Calculated properties

formula, space group, system, method, density of states within about 0.4 eV of the Fermi level [states/eV per atom]
AgCsF3, I4/mcm, "neutral silver vacancy, 30-atom supercell", DFT (PBEsol), 0.243
SnCu3O4, -, sheet, DFT (PBEsol), 0.440
MoVN2, P6_3/mmc, "vanadium-site nickel, sublattice concentration 1/8", r2SCAN+rVV10, 0.424
In3Pt2Mg, R3m, -, DFT (PBEsol), 0.378